Calculated properties

With DFT-r2SCAN, we obtain for the (11-1) surface of CuSi2P3 [#9] (remark: may be polar) a surface formation energy of 1.02 J/m².